We ran LAK on r²SCAN geometries on an O atom (bonded to 3 Ga and 1 Zn; 3.33 Å from the defect) at an O vacancy (charge 0; the missing O was bonded to 1 In and 3 Zn; nearest metals In at 1.4 Å, Zn at 1.7 Å, Zn at 2.1 Å, Zn at 2.4 Å and Ga at 3.7 Å) in a-InGaZnO$_{4}$ (cooling rate 270 K/ps) (remark: such values missed their lab check; a learned potential made the glass) and found that its ¹⁷O C_Q is -2.92 MHz.